Mn2CrSi (Fm-3m)
functional: r²SCAN
formation energy from the elements: -0.12 eV per atom

ZrPtZn2 (Cmcm)
functional: r²SCAN
density of states at the Fermi level: 0.61 per eV per atom